Within transition-state theory on ωB97M-V//r2SCAN+rVV10, the etch step (*Ge)2(*GeH)SiF + HF(g) → (*Ge)2SiF2 + *GeH2 (HF breaking the Si-Ge dimer bond; Ge in place of three of the site's Si neighbours) on Si(100)-(2×1), with one H on each dimer atom (1.18 nm² cell) (remark: r2SCAN+rVV10 missed its lab check on barriers) is found to have a log10 of the pseudo-first-order rate constant in s⁻¹ per free site, from the gas at 1 Torr and 25 °C of -16.0, a log10 of the pseudo-first-order rate constant in s⁻¹ per free site, from the gas at 1 Torr and 250 °C of -7.7, a log10 of the pseudo-first-order rate constant in s⁻¹ per free site, from the gas at 1 Torr and 600 °C of -3.3, a log10 of the surface reaction rate constant in s⁻¹ at 25 °C, from the adsorbed state of -11.0, a log10 of the surface reaction rate constant in s⁻¹ at 250 °C, from the adsorbed state of -1.0 and a log10 of the surface reaction rate constant in s⁻¹ at 600 °C, from the adsorbed state of 4.3.